Simulation summary

AgBS2 in I-42d
functional: DFT (r2SCAN)
mean vibrational wavenumber of the Ag sublattice: 77 cm⁻¹
mean vibrational wavenumber of the B sublattice: 538 cm⁻¹
mean vibrational wavenumber of the S sublattice: 297 cm⁻¹

hexagonal K2MnF6
functional: r²SCAN+U
mean vibrational wavenumber of the K sublattice: 119 cm⁻¹
mean vibrational wavenumber of the Mn sublattice: 386 cm⁻¹
mean vibrational wavenumber of the F sublattice: 303 cm⁻¹

cryolite-type Na3AlH6
functional: DFT (r2SCAN)
mean vibrational wavenumber of the Na sublattice: 155 cm⁻¹
mean vibrational wavenumber of the Al sublattice: 282 cm⁻¹
mean vibrational wavenumber of the H sublattice: 964 cm⁻¹

Ag6GeF12 in #148
functional: DFT (r2SCAN)
DOS-weighted average phonon frequency ωav: 204 cm⁻¹
Debye temperature from the mean phonon frequency: 391 K
maximum phonon gap width Δω_max: 92 cm⁻¹
E_ZPE: 37.9 meV/atom
isochoric specific heat capacity (298 K): 0.448 J/(g K)

SrAgScSe3 in #11
functional: DFT (r2SCAN)
mean vibrational wavenumber of the Ag sublattice: 93 cm⁻¹
mean vibrational wavenumber of the Sr sublattice: 101 cm⁻¹
mean vibrational wavenumber of the Sc sublattice: 184 cm⁻¹
mean vibrational wavenumber of the Se sublattice: 133 cm⁻¹

Cu3WO6 in #205
functional: DFT (r2SCAN)
mean vibrational wavenumber of the Cu sublattice: 184 cm⁻¹
mean vibrational wavenumber of the W sublattice: 191 cm⁻¹
mean vibrational wavenumber of the O sublattice: 457 cm⁻¹

Ag2InAlTe4 in I-4
functional: r²SCAN+rVV10
mean vibrational wavenumber of the Ag sublattice: 78 cm⁻¹
mean vibrational wavenumber of the In sublattice: 116 cm⁻¹
mean vibrational wavenumber of the Al sublattice: 278 cm⁻¹
mean vibrational wavenumber of the Te sublattice: 109 cm⁻¹

Zn2Sn2As3N in #5
functional: DFT (r2SCAN)
DOS-weighted average phonon frequency ωav: 197 cm⁻¹
Debye temperature from the mean phonon frequency: 377 K
maximum phonon gap width Δω_max: 202 cm⁻¹
E_ZPE: 36.6 meV/atom
isochoric specific heat capacity (298 K): 0.299 J/(g K)

BaSrZn2O2Te2 in #156
functional: DFT (r2SCAN)
mean vibrational wavenumber of the Ba sublattice: 98 cm⁻¹
mean vibrational wavenumber of the Sr sublattice: 116 cm⁻¹
mean vibrational wavenumber of the Zn sublattice: 150 cm⁻¹
mean vibrational wavenumber of the O sublattice: 347 cm⁻¹
mean vibrational wavenumber of the Te sublattice: 104 cm⁻¹

Sm2OS2 in #14
functional: DFT (r2SCAN)
mean vibrational wavenumber of the Sm sublattice: 124 cm⁻¹
mean vibrational wavenumber of the O sublattice: 401 cm⁻¹
mean vibrational wavenumber of the S sublattice: 226 cm⁻¹

Sc4BCl6 in #55
functional: DFT (r2SCAN)
mean vibrational wavenumber of the Sc sublattice: 224 cm⁻¹
mean vibrational wavenumber of the B sublattice: 502 cm⁻¹
mean vibrational wavenumber of the Cl sublattice: 182 cm⁻¹

Ca3UO6 in #148
functional: DFT (r2SCAN)
mean vibrational wavenumber of the Ca sublattice: 231 cm⁻¹
mean vibrational wavenumber of the U sublattice: 168 cm⁻¹
mean vibrational wavenumber of the O sublattice: 380 cm⁻¹

CuFe2Rh3S8 in #160
functional: DFT (r2SCAN)
mean vibrational wavenumber of the Cu sublattice: 144 cm⁻¹
mean vibrational wavenumber of the Fe sublattice: 184 cm⁻¹
mean vibrational wavenumber of the Rh sublattice: 185 cm⁻¹
mean vibrational wavenumber of the S sublattice: 287 cm⁻¹

Cs2PaCl6 in #225
functional: r²SCAN+rVV10
mean vibrational wavenumber of the Cs sublattice: 49 cm⁻¹
mean vibrational wavenumber of the Pa sublattice: 103 cm⁻¹
mean vibrational wavenumber of the Cl sublattice: 146 cm⁻¹

TlGeI3 in #62
functional: r²SCAN+rVV10
mean vibrational wavenumber of the Tl sublattice: 33 cm⁻¹
mean vibrational wavenumber of the Ge sublattice: 99 cm⁻¹
mean vibrational wavenumber of the I sublattice: 69 cm⁻¹

LiSr2ReN4 in P21/m
functional: DFT (r2SCAN)
mean vibrational wavenumber of the Li sublattice: 392 cm⁻¹
mean vibrational wavenumber of the Sr sublattice: 135 cm⁻¹
mean vibrational wavenumber of the Re sublattice: 209 cm⁻¹
mean vibrational wavenumber of the N sublattice: 491 cm⁻¹